Simulation summary

compound; space group; system; theory; near-Fermi-level density of states (DOS, window half-width ≈ 0.2 eV) [states/eV per atom]; average Fermi velocity [10⁵ m/s]; strain energy [meV/atom]; average in-plane stress (tensile positive) [GPa]
purple plague (Al₂Au); #225; +2% equibiaxial strain in (001); AM05; 0.298; 10.71; 5.809; 2.702